Calculated properties

compound & symmetry & measured & method & formation energy [eV per atom] \\
\hline
trigermanium tetranitride & Pnma & Ge3N4 (phase not stated): formation enthalpy = -68.2 kJ/mol, or -0.101 eV/atom (298 K) & r²SCAN & -0.06 \\
WMnCo2 & Fm-3m & - & r²SCAN & -0.07 \\